First-principles data

trigonal HfTaSe3Te in P3m1, As substitutional on Te (As_Te), substituted fraction x = 1/4 by vdW-DF2 → density of states within about 0.4 eV of the Fermi energy 0.369 states/eV per atom
trigonal BaCaPt2Ga2 in P-3m1, (11-20)-oriented surface, film thickness 4.4 Å by vdW-DF → computed electronic band gap 0.0 eV